Formula & Case & Theory & Remark & Result \\
\hline
As$_{2}$Se$_{3}$ (amorphous) & one NO molecule, at the top of the barrier in one periodic cell's bottleneck, closest contact 2.49 Å between N of the gas and As of the glass, opening centred 2.6 Å from the nearest atom of the undisturbed structure & r²SCAN+rVV10 & a learned potential made the glass; the search can miss sites where the gas takes an electron or reacts; the gas only turns or shifts at the saddle; the barrier is only a lower bound for its path & largest harmonic wavenumber of the guest species with the host immobilized 1730 cm-1; 2nd highest harmonic eigenfrequency of the guest with the glass immobilised 330 cm-1; harmonic vibrational frequency of the guest's 3rd highest mode with the glass atoms frozen 200 cm-1; 4th highest harmonic frequency of the guest (host atoms fixed) 160 cm-1; 5th highest harmonic frequency of the guest (host atoms fixed) 150 cm-1 \\
GeS$_{2}$ (amorphous) & one Kr atom, at one cell's bottleneck, in a ring of 12 Ge and 12 S atoms, centred 2.74 Å from the nearest atom of the undisturbed glass, closest contact Kr to S 3.21 Å, at the transition state & r²SCAN+rVV10 & a learned potential made the glass & largest harmonic wavenumber of the guest species with the host immobilized 100 cm-1; 2nd highest harmonic eigenfrequency of the guest with the glass immobilised 70 cm-1 \\